Calculated properties

The (110) surface of CrTiZrN3 (I4mm) (film 4.3 angstroms in thickness) was studied in r²SCAN+rVV10, where its D(E) averaged from about 0.2 eV below to about 0.2 eV above EF equals 0.419 states/eV per atom, its DOS spin polarization near EF equals 1.42 % and its maximum spin magnetic moment on a single atom equals 2.809 μ_B.

Within DD-r²SCANH, Ge-site Re in Zr3GeO8 (I-42m) (1 out of 4) is found to have a theoretical E_gap (HOMO-LUMO) of 2.394 eV and a net spin magnetic moment per cell of 1 μ_B.

A (100) film of TaRuRhGe (about 8 Å thick) was studied in vdW-DF-C09, where its workfunction equals 4.45 eV.

A (110)-oriented film of W2PtPd3 (film thickness ~9 Å, plane indexed on the ordered lattice, Ag replacing the outermost Pd atoms) was studied in PBEsol, where its average nearest-neighbor distance ⟨dNN⟩ equals 2.621 Å, its vertical distance between the top and bottom atoms equals 7.373 Å and its separation between a replacement atom and the closest atom in the rest of the thin film equals 2.699 Å.

Within r2SCAN, Al-site Ir in B2 cobalt monoaluminide (Pm-3m) (1 out of 16) is found to have a D(E) averaged from about 0.4 eV below to about 0.4 eV above EF of 0.598 states/eV per atom.

Within BEEF-vdW, the (100) surface of Cs2IrClBr5 (I4mm) (film 7.4 angstroms in thickness) is found to have a workfunction of 6.09 eV.

Neutral antisite Al on the In sublattice (site 1 of 2) in Sc4In2AlN7 (Imm2) (28-atom cell, chemical potentials of the pure elements) was studied in HSE06 (remark: doubtful: it includes the strain energy of another functional's geometry), where its E_form equals -2.80 eV.

Within r2SCAN, rock-salt InAs (Fm-3m) is found to have a D(E) averaged from about 0.4 eV below to about 0.4 eV above EF of 0.530 states/eV per atom.

Within PBEsol, the (010) surface of Sc5ZrP6 (C2/m) (film 5.6 angstroms in thickness) is found to have a surface energy of 1.76 J m⁻².

Within HSE06, KNaPdSe2 (Cmc2_1) (remark: doubtful: it includes the strain energy of another functional's geometry) is found to have a heat of formation of -1.00 eV/atom.

The (001) surface of La2NiAgZn (P2_1/m) (film 13.8 angstroms in thickness) was studied in PBEsol, where its D(E) averaged from about 0.2 eV below to about 0.2 eV above EF equals 0.806 states/eV per atom.

Pd-site Co in Sc4Pd2AuIn (R-3m) (1 out of 8) was studied in HSE06 (remark: doubtful), where its net spin magnetic moment per cell equals 1.439 μ_B.

ScAuSn (P-62m) was studied in vdW-DF3-opt2 (remark: doubtful: it includes the strain energy of another functional's geometry), where its heat of formation equals -0.65 eV/atom.

Within WC, O-site C (4-fold site) in monoclinic yttrium orthoniobate (1 out of 16) is found to have a net spin magnetic moment per cell of 2 μ_B and a maximum spin magnetic moment on a single atom of 1.110 μ_B.

Y-site Sc in YRuAl11 (C2/m) (1 out of 4) was studied in PET-MAD-S 1.6 (machine-learned potential), where its energy of substitution equals 0.80 eV.

Ir substituting for Al (site 3 of 3) in WAl5 (P6322) (1 in 30) was studied in HSE06 (remark: doubtful: it includes the strain energy of another functional's geometry), where its energy of substitution equals -1.01 eV.